Calculated properties

AlGaIn2Se4 [C2] was studied in r2SCAN meta-GGA, where its electron effective mass equals 0.36 electron masses.
FrInO2 [I-42d] was studied in r²SCAN+D3(BJ)-ATM, where its electron effective mass equals 0.28 electron masses.
SrWS4 [I41/a] was studied in mBEEF, where its electron effective mass equals 0.93 electron masses.
Within HSE06 hybrid DFT, PbSe2Te2Zn3 [Amm2] is found to have an electron effective mass of 0.31 electron masses.
Within r2SCAN meta-GGA, BrCl3Li2Na2 [P4/mmm] is found to have an electron effective mass of 0.41 electron masses.
InLuO6Zn3 [R3m] was studied in r²SCAN+D3(BJ)-ATM, where its electron effective mass equals 0.23 electron masses.
OS5SrTa2 [Cm] was studied in r2SCAN meta-GGA, where its electron effective mass equals 0.97 electron masses.
Al2Cu2Se5Zn [Cm] was studied in r²SCAN+SOC, where its electron effective mass equals 0.15 electron masses.
Within r2SCAN meta-GGA, AlGa2Li3O6 [C2/m] is found to have an electron effective mass of 0.47 electron masses.
AlHf2Ni2Sb [I-42d] was studied in HLE17 (remark: doubtful: the gap is so narrow that the bands may be inverted), where its electron effective mass equals 0.40 electron masses.
Within r2SCAN meta-GGA, Mg5STe4 [I-4m2] is found to have an electron effective mass of 0.27 electron masses.
Within DFT (PBEsol), B4NAs2Bi [I-4] is found to have an electron effective mass of 0.29 electron masses.
ClF6Na [R-3] was studied in vdW-DF3-opt1 (remark: doubtful), where its electron effective mass equals 2.13 electron masses.
Br6NaPbTl [P312] was studied in DFT-LDA, where its electron effective mass equals 0.65 electron masses.
Al3InP3Sb [Pmm2] was studied in DFT (PBEsol) (remark: doubtful), where its electron effective mass equals 0.30 electron masses.
AgH4MoNO4 [I-4] was studied in vdW-DF-C09, where its electron effective mass equals 0.79 electron masses.